1. HfO₂ in Pca2₁, orthorhombic, Mg–Si defect pair (Mg_Hf–Si_Hf), charge -1, spin 1/2, about C1 symmetry, nucleus: O with 1 Si at 1.89 Å and 2 Hf at 2.09 to 2.21 Å, 2.19 Å from the atom with the most spin: HSE06 (remark: this charge is never the stable one; the electron may be partly the host's own) principal ¹⁷O hyperfine value (smallest in size) -14.5 MHz, principal ¹⁷O hyperfine value (middle in size) -15.2 MHz, principal ¹⁷O hyperfine value (largest in size) -138 MHz, core-polarization part of the isotropic ¹⁷O hyperfine coupling 34.9 MHz
2. clean 2×1-reconstructed Si₀.₇₅Ge₀.₂₅(001) surface, band of the Si-Si stretch of SiH bonded to two Cl and Si (mixed with the symmetric Si-Cl stretch of Cl bonded to Si; motion of the slab's own bonds; one mode per cell) at the reacting site after the step SiH2Cl2(g) → SiHCl2* + H* (at the two atoms of one dimer (bare Si and bare Si)), simulation cell of 2.4 nm²: r2SCAN+rVV10 (remark: the product may have lower forms) harmonic wavenumber 448 cm-1
3. ordered Hf₀.₅Zr₀.₅O₂ in Pc, monoclinic, Ga–Ti defect pair (Ga_Hf–Ti_Hf), polar orthorhombic phase, Hf and Zr in alternate (001) planes, charge 0, spin 1/2, about C1 symmetry, nucleus: O with 1 Ti at 1.85 Å and 1 Zr at 2.18 Å, with the most spin: r2SCAN on HSE06 geometries (remark: a lower, rearranged state exists) quadrupole coupling eQVzz/h of ¹⁷O -7.29 MHz, net spin on the atom (in its Voronoi cell) 0.488 electrons
4. reaction intermediate for oxidation of the Si-Si bond in Si(SiH₃)F₂-SiH₃ (silicon cluster) by aqueous HO₂⁻, 4 further explicit waters, etchant at 1 mol/L, multistep oxidation; at this point: adduct: ωB97M-V/SMD//B3LYP-D4 Si-Si Wiberg bond order (bond to the leaving group) 0.91, intrinsic atomic orbital charge on the central Si 1.18 e, intrinsic atomic orbital charge on the leaving Si 0.30 e, Si-O Wiberg bond order (new bond) 0.53
5. c-In₂O₃, Mn at the In position, C2 In site, charge state +2, 2 unpaired electrons, phonon scattering by free carriers neglected, 1e20 cm⁻³ defects: PBEsol (partly with r2SCAN force constants) + T-matrix and Boltzmann transport (remark: the same calculation in r2SCAN missed its lab check on dopants that give free carriers; the defect's scattering is probably a little low; leaves out scattering by the defect's spin or reorientation) mean phonon-defect scattering rate (0.5 THz) 0.041 ns⁻¹, mean phonon-defect scattering rate (1 THz) 0.64 ns⁻¹, mean phonon-defect scattering rate (1.5 THz) 3.3 ns⁻¹, mean phonon-defect scattering rate (2 THz) 13 ns⁻¹, mean phonon-defect scattering rate (3 THz) 89 ns⁻¹, mean phonon-defect scattering rate (4 THz) 91 ns⁻¹
6. GaInO₄Zn in P2/m, monoclinic, Mg–F defect pair (Mg_Zn–Fᵢ), cation-ordered structure, total magnetic moment 1 μB for q = 0 and 0 μB for q = -1: r2SCAN (remark: the same atoms are lower as another defect; from an extrapolated curve; such barriers missed their lab check, and real ones can be far lower) Marcus capture barrier (electron capture at charge 0) 0.98 eV, classical capture barrier from the configuration-coordinate curves (hole capture at charge -1) 0.03 eV, Marcus capture barrier (hole capture at charge -1) 0.03 eV
7. diamond-cubic Ge in Fd-3m, Hg on Ge's site, at the measured lattice, charge -1, spin 1/2, about Cs symmetry, nucleus: Ge with 4 Ge at 2.44 to 2.45 Å, 3.94 Å from the atom with the most spin: HSE06 (remark: probably depends on the cell's size; sensitive to the k-mesh; the isotropic part lacks core polarization) isotropic ⁷³Ge hyperfine coupling a -4.68 MHz, axial ⁷³Ge hyperfine coupling b (A∥ = a + 2b) -1.60 MHz
8. CoH(PF₃)₃(a) → CoH(PF₃)₂(a) + PF₃(a) on the cobalt (0001) surface: RPBE//rev-vdW-DF2 activation barrier from the adsorbed reactant 0.64 eV
9. gas-phase protolysis Cu(P(CH3)3)Cp + HCOOH → Cu(P(CH3)3)(HCOO) + CpH: ωB97X-D3(BJ) activation entropy at 298 K and 1 bar (from separated reactants, singlet path) -146.9 J/(mol K), zero-point contribution to the activation enthalpy (from separated reactants, singlet path) -13.0 kJ/mol
10. rutile TiO2 with 1 Pb for Ti and 2 F for O in 16 formula units, lowest arrangement found, stress-free, space group C2, the ideal rutile cell's axes a ≤ b, single domain at 0 K and fixed strain: r2SCAN+rVV10 with PBEsol's Born charges and ε∞ (remark: this method missed its lab check; the rutile cell can't hold a distortion that may lower it; the cell is polar, so this may be a frozen ferroelectric's response; undoped rutile TiO2 comes out much too soft) mean static permittivity 174, static permittivity along a 138, static permittivity along b 138, static permittivity along c 245
11. the reaction Rh(MeCp)(chd)* → Rh(MeCp)* + chd* on Rh(211) precovered with 7.3 CO per nm², 1.78 nm² cell, chd: 1,3-cyclohexadiene: harmonic transition-state theory on r2SCAN+rVV10//rev-vdW-DF2 (remark: the same calculation in rev-vdW-DF2 missed its lab check on clean surfaces' barriers; the saddle has no imaginary mode on a rigid slab; the layer rearranges into a higher form than its reference, and a lower one may exist; the saddle is mainly another motion than the bond's breaking; the slab's lower magnetic state isn't used; may be too fast, as any rise to the separated fragments isn't counted) log10 of the forward rate constant in s⁻¹ (200 °C) -3.2, log10 of the forward rate constant in s⁻¹ (300 °C) -0.5, log10 of the forward rate constant in s⁻¹ (400 °C) 1.4, log10 of the reaction probability per collision from the gas (300 °C, if the layer doesn't block it) 0.0
12. Zr on Ru's site in amorphous Ru37Ta37N26, mean over sites: PBEsol on r2SCAN geometries (remark: not checked against measurements; a learned potential made the glass; only 1 site gave a value; sites were chosen for an easy hop of the host's atom) binding energy to a neighbouring Ru vacancy (positive if they attract) -0.40 eV
13. amorphous indium gallium oxide with an atomic In:Ga ratio of 1:2, O atom (bonded to 1 In and 3 Ga; 2.75 Å from the defect) at an O vacancy (charge +2; the missing O was bonded to 1 In and 2 Ga; nearest metals In at 2.4 Å, Ga at 2.5 Å, Ga at 2.6 Å, Ga at 2.8 Å and Ga at 3.2 Å): r2SCAN (remark: such values missed their lab check; a learned potential made the glass; includes a lasting rearrangement of the glass) quadrupole coupling C_Q of ¹⁷O 3.79 MHz, field-gradient asymmetry η 0.38
14. perovskite SrHfO₃ with 1 Bi and 1 K for Sr per 8 formula units, min-energy config. found, stress = 0, SG Pm, axes a_pc ≤ b_pc ≤ c_pc: r2SCAN+rVV10 (remark: not checked against measurements; the cell is polar, so this may be a frozen ferroelectric's response; includes local shifts around the defects) ionic polarization from formal charges 6.3 μC/cm²
15. diffusion of the pair of substitutional S and a vacancy on Si sites in bulk NiSi2: PBEsol (remark: the same calculation in r2SCAN missed its lab check) migration barrier 1.40 eV
16. reaction Al(C2H5)3* → Al(C2H5)2* + C2H5* on Al/Sc-terminated Al3Sc(111) precovered with 2.5 Me-amd per nm², 2.03 nm² cell, Me-amd: N,N'-dimethylacetamidinate: harmonic transition-state theory on rev-vdW-DF2 (remark: this method missed its lab check on clean surfaces' barriers; the layer rearranges into a higher form than its reference, and a lower one may exist; may be too fast, as any rise to the separated fragments isn't counted) log10 of the forward rate constant in s⁻¹ (200 °C) 5.0, log10 of the forward rate constant in s⁻¹ (300 °C) 6.4, log10 of the forward rate constant in s⁻¹ (400 °C) 7.4, log10 of the reaction probability per collision from the gas (300 °C, if the layer doesn't block it) -7.0